First-principles data

NaTlCdTe₂ (C2/m); r2SCAN+rVV10; 6s orbital population per Tl atom (occupied states) 1.9; Tl 6s-band center vs. VBM (occupied states) -4.82 eV; 6p orbital population per Tl atom (occupied states) 1.2; 4d orbital population per Cd atom (occupied states) 10; Cd 4d-band center vs. VBM (occupied states) -8.57 eV; 5s orbital population per Te atom (occupied states) 1.8
NaEr(PO₄)F (C2/m); r²SCAN; principal EFG component Vzz at the Na site 0.69 ×10²¹ V/m²; Na-site field-gradient asymmetry parameter 0.07; magnitude of the Na quadrupole coupling constant 1.73 MHz; highest NQR transition frequency for Na 0.863 MHz; principal EFG component Vzz at the P site 1.11 ×10²¹ V/m²; P-site field-gradient asymmetry parameter 0.66